* PtCu2Al intermetallic (space group No. 12), (010) surface plane, film 6.9 angstroms in thickness: HSE06 (remark: doubtful: it includes the strain energy of another functional's geometry) surface energy γ 1.9 J/m2
* Pb3 S1 Se1 Te1 (space group No. 12), (100) surface plane, film 6.5 angstroms in thickness: r2SCAN surface energy γ 0.5 J/m2
* CoNiCu3Al5 (space group P4mm), (110) surface, 4.1 Å film: PBEsol surface energy γ 1.6 J/m2
* CdZrF6 (space group Fm-3m), (001) surface, 8.4 Å film: r2SCAN surface energy γ 0.3 J/m2
* Sc5AuCu4 intermetallic (space group No. 123), (110) surface plane, film 9.2 angstroms in thickness: LDA (remark: doubtful: it includes the strain energy of another functional's geometry) surface energy γ 1.5 J/m2
* HfZrC (hafnium zirconium carbide) (space group No. 156), (11-20) surface plane, film 8.2 angstroms in thickness: HISS (remark: doubtful: it includes the strain energy of another functional's geometry) surface energy γ 2.5 J/m2
* protactinium tetrachloride (space group No. 141), (110) surface plane, film 8.8 angstroms in thickness: r2SCAN surface energy γ 0.2 J/m2
* lithium chloride (space group No. 216), (110) surface plane, film 3.8 angstroms in thickness: LDA surface energy γ 0.3 J/m2
* In2AlN3 (indium aluminum nitride) (space group No. 119), (100) surface plane, film 6.7 angstroms in thickness: LDA (remark: doubtful: it includes the strain energy of another functional's geometry) surface energy γ 1.9 J/m2
* Tl5BiSe4 (thallium bismuth selenide) (space group No. 12), (010) surface plane, film 6.4 angstroms in thickness: PET-OMat-S (machine-learned potential) surface energy γ 0.3 J/m2
* H2 Ra2 Te1 (space group No. 139), (101) surface plane, film 8.5 angstroms in thickness: r2SCAN surface energy γ 0.5 J/m2
* ZrNi2Si2 (zirconium nickel silicide) (space group No. 139), (100) surface plane, film 7.5 angstroms in thickness: SevenNet-l3i5 (machine-learned potential) surface energy γ 1.7 J/m2
* C1 Li1 N1 S1 (space group No. 62), (010) surface plane, film 3.6 angstroms in thickness: PBEsol+D3(BJ) (remark: doubtful: it includes the strain energy of another functional's geometry) surface energy γ 0.3 J/m2
* BaZn intermetallic (space group No. 194), (11-20) surface plane, film 11.5 angstroms in thickness: HISS (remark: doubtful: it includes the strain energy of another functional's geometry) surface energy γ 0.5 J/m2
* As1 H1 Sr1 (space group No. 11), (110) surface plane, film 15.8 angstroms in thickness: LDA (remark: doubtful: it includes the strain energy of another functional's geometry) surface energy γ 0.4 J/m2
* Pd2In3 intermetallic (space group No. 164), (11-20) surface plane, film 6.8 angstroms in thickness: SCAN+rVV10 (remark: doubtful: it includes the strain energy of another functional's geometry) surface energy γ 1.1 J/m2
* Ca2Pd3 intermetallic (space group No. 127), (101) surface plane, film 10.7 angstroms in thickness: MACE-MPA-0 (machine-learned potential) surface energy γ 0.8 J/m2
* N4 O1 Sr8 (space group No. 216), (001) surface plane, film 10.8 angstroms in thickness: PBEsol surface energy γ 0.5 J/m2
* Cr4Ni intermetallic (space group No. 69), (010) surface plane, film 3.9 angstroms in thickness: MEAM (force field) surface energy γ 2.1 J/m2
* Pd2CuIn (space group I4/mmm), (100) surface, 10.1 Å film: optB88-vdW (remark: doubtful: it includes the strain energy of another functional's geometry) surface energy γ 1.4 J/m2
* gadolinium monosilicide (space group No. 62), (010) surface plane, film 7.7 angstroms in thickness: HSE06 (remark: doubtful: it includes the strain energy of another functional's geometry) surface energy γ 1.1 J/m2
* HgGeSe (space group P21/m), (010) surface, 9.9 Å film: r2SCAN surface energy γ 0.2 J/m2
* Zr2NiCu intermetallic (space group No. 11), (100) surface plane, film 9.9 angstroms in thickness: PBEsol surface energy γ 2.1 J/m2
* Zr2Ti3RuN6 (zirconium titanium ruthenium nitride) (space group No. 12), (010) surface plane, film 4.6 angstroms in thickness: PET-OMat-S (machine-learned potential) surface energy γ 2.3 J/m2
* Ta2AlC MAX phase, (10-10) surface plane, film 13.3 angstroms in thickness: r2SCAN+SOC (remark: doubtful: it includes the strain energy of another functional's geometry) surface energy γ 3.2 J/m2
* LaSc2In3 intermetallic (space group No. 123), (101) surface plane, film 10.3 angstroms in thickness: r2SCAN surface energy γ 1.1 J/m2
* CaAu3Zn3 intermetallic (space group No. 176), (0001) surface plane, film 6.3 angstroms in thickness: PET-OMat-S (machine-learned potential) surface energy γ 0.7 J/m2
* Zr4Ru intermetallic (space group No. 87), (100) surface plane, film 11.7 angstroms in thickness: optB88-vdW (remark: doubtful: it includes the strain energy of another functional's geometry) surface energy γ 2.0 J/m2
* SrAuAs (strontium gold arsenide) (space group No. 194), (11-20) surface plane, film 11.1 angstroms in thickness: PET-MAD-S 1.6 (machine-learned potential) surface energy γ 0.8 J/m2
* B1 In1 P2 (space group No. 156), (11-20) surface plane, film 5.4 angstroms in thickness: PBEsol+D3 (remark: doubtful: it includes the strain energy of another functional's geometry) surface energy γ 0.5 J/m2
* TiPtSi2 (titanium platinum silicide) (space group No. 31), (100) surface plane, film 10.0 angstroms in thickness: HISS+SOC (remark: doubtful: it includes the strain energy of another functional's geometry) surface energy γ 1.2 J/m2
* Ir1 La1 O1 Sb1 (space group No. 129), (100) surface plane, film 6.3 angstroms in thickness: LDA (remark: doubtful: it includes the strain energy of another functional's geometry) surface energy γ 1.3 J/m2